Calculated properties

Crystal, Space group, System, Theory, DOS at EF [states/eV per atom], avg. Fermi velocity vF [10⁵ m/s]
AuPd2, P-3m1, on the lattice of AuAg2, PBEsol, 1.694, 2.511